DFT results

| compound | space group | system | theory | ionisation energy (DD-RSH-CAM) [eV] | electron affinity χ calculated with DD-RSH-CAM [eV] |
|---|---|---|---|---|---|
| Lu<sub>2</sub>O<sub>5</sub>Se<sub>2</sub>Ti<sub>2</sub> | I4/mmm | (0 0 1)-oriented surface, against: water | DD-RSH-CAM, with the vacuum from r2SCAN | 6.76 | 4.91 |
| BLa<sub>3</sub>N<sub>4</sub> | R-3c | (11-20)-oriented surface, against: water | DD-RSH-CAM, with the vacuum from r2SCAN | 3.08 | 0.86 |